First-principles data

gas-phase reaction GaEtCl2 → GaEtCl + Cl / a collision-limit estimate on ωB97M(2)//PBE0-D3(BJ) (remark: not checked against measurements) / upper-bound log10 k(p→∞) at 200 °C, with k in s⁻¹: -29.6 / upper-bound log10 k(p→∞) at 300 °C, with k in s⁻¹: -21.4 / upper-bound log10 k(p→∞) at 400 °C, with k in s⁻¹: -15.6
gas-phase reaction AlMe2 → AlMe + Me / a collision-limit estimate on ωB97M(2)//PBE0-D3(BJ) (remark: not checked against measurements) / upper-bound log10 k(p→∞) at 200 °C, with k in s⁻¹: -3.4 / upper-bound log10 k(p→∞) at 300 °C, with k in s⁻¹: 0.1 / upper-bound log10 k(p→∞) at 400 °C, with k in s⁻¹: 2.6
gas-phase reaction [AlH2Cl]2 → 2 AlH2Cl / a collision-limit estimate on CCSD(T)//PBE0-D3(BJ) (remark: not checked against measurements) / upper-bound log10 k(p→∞) at 200 °C, with k in s⁻¹: 3.6 / upper-bound log10 k(p→∞) at 300 °C, with k in s⁻¹: 6.0 / upper-bound log10 k(p→∞) at 400 °C, with k in s⁻¹: 7.6
the gas-phase reaction BMe2(OSiH3) → BMe2 + OSiH3 / a collision-limit estimate on PBE0-D3(BJ) (remark: not checked against measurements) / upper-bound log10 k(p→∞) at 200 °C, with k in s⁻¹: -47.5 / upper-bound log10 k(p→∞) at 300 °C, with k in s⁻¹: -35.9 / upper-bound log10 k(p→∞) at 400 °C, with k in s⁻¹: -27.7
the gas-phase reaction WO(NEtMe)4 → WO(NEtMe)3 + NEtMe / a collision-limit estimate on r2SCAN-D4//PBE0-D3(BJ) (remark: not checked against measurements) / upper-bound log10 k(p→∞) at 200 °C, with k in s⁻¹: -3.5 / upper-bound log10 k(p→∞) at 300 °C, with k in s⁻¹: 0.9 / upper-bound log10 k(p→∞) at 400 °C, with k in s⁻¹: 4.1
gas-phase reaction Ti(SiH3)Cl3 → Ti(SiH3)Cl2 + Cl / a collision-limit estimate on ωB97M(2)//PBE0-D3(BJ) (remark: not checked against measurements) / upper-bound log10 k(p→∞) at 200 °C, with k in s⁻¹: -28.9 / upper-bound log10 k(p→∞) at 300 °C, with k in s⁻¹: -20.7 / upper-bound log10 k(p→∞) at 400 °C, with k in s⁻¹: -15.0
gas-phase reaction ZrMe2 → ZrMe + Me / a collision-limit estimate on r2SCAN-D4//PBE0-D3(BJ) (remark: not checked against measurements; a ground state's spin is unsure) / upper-bound log10 k(p→∞) at 200 °C, with k in s⁻¹: -14.3 / upper-bound log10 k(p→∞) at 300 °C, with k in s⁻¹: -8.8 / upper-bound log10 k(p→∞) at 400 °C, with k in s⁻¹: -5.0
gas-phase reaction [ZnCl(OiPr)]2 → 2 ZnCl(OiPr) / a collision-limit estimate on ωB97M(2)//PBE0-D3(BJ) (remark: not checked against measurements) / upper-bound log10 k(p→∞) at 200 °C, with k in s⁻¹: -2.4 / upper-bound log10 k(p→∞) at 300 °C, with k in s⁻¹: 1.4 / upper-bound log10 k(p→∞) at 400 °C, with k in s⁻¹: 4.0
gas-phase reaction MoF(OH)4 → Mo(OH)4 + F / a collision-limit estimate on ωB97M(2)//PBE0-D3(BJ) (remark: not checked against measurements) / upper-bound log10 k(p→∞) at 200 °C, with k in s⁻¹: -32.2 / upper-bound log10 k(p→∞) at 300 °C, with k in s⁻¹: -23.4 / upper-bound log10 k(p→∞) at 400 °C, with k in s⁻¹: -17.3
gas-phase reaction ScCl2I → ScCl2 + I / a collision-limit estimate on CCSD(T)//PBE0-D3(BJ) (remark: not checked against measurements) / upper-bound log10 k(p→∞) at 200 °C, with k in s⁻¹: -23.0 / upper-bound log10 k(p→∞) at 300 °C, with k in s⁻¹: -16.1 / upper-bound log10 k(p→∞) at 400 °C, with k in s⁻¹: -11.3
gas-phase reaction Ta(NEt)H3 → Ta(NEt)H2 + H / a collision-limit estimate on r2SCAN-D4//PBE0-D3(BJ) (remark: not checked against measurements) / upper-bound log10 k(p→∞) at 200 °C, with k in s⁻¹: -19.3 / upper-bound log10 k(p→∞) at 300 °C, with k in s⁻¹: -13.0 / upper-bound log10 k(p→∞) at 400 °C, with k in s⁻¹: -8.6
gas-phase reaction CuBr2 → CuBr + Br / a collision-limit estimate on ωB97M(2)//PBE0-D3(BJ) (remark: not checked against measurements) / upper-bound log10 k(p→∞) at 200 °C, with k in s⁻¹: -5.5 / upper-bound log10 k(p→∞) at 300 °C, with k in s⁻¹: -1.7 / upper-bound log10 k(p→∞) at 400 °C, with k in s⁻¹: 0.9